orthorhombic GeIn3Sr2 (space group Pmm2, No. 25) | r²SCAN | ΔE_f -0.54 eV per atom